Computed values

compound, space group, functional, result
sodium trisilicate (Na2Si3O7), C2/c, r²SCAN shifted to the HSE06 gap, static index of refraction (electronic only) 1.62; electronic contribution to the dielectric constant 2.63; index of refraction at 589 nm 1.63; long-wavelength Δn 0.011; Δn(589 nm) 0.012; Abbe number (ν_d) 83
C6H2Cl4InN2S4, Cmcm, r²SCAN+rVV10 shifted to the HSE06 gap, static index of refraction (electronic only) 2.61; electronic contribution to the dielectric constant 6.80; index of refraction at 589 nm 2.07; long-wavelength Δn 0.644; Δn(589 nm) 1.223; photon energy at which the direct absorption coefficient reaches 1 μm⁻¹ 0.92 eV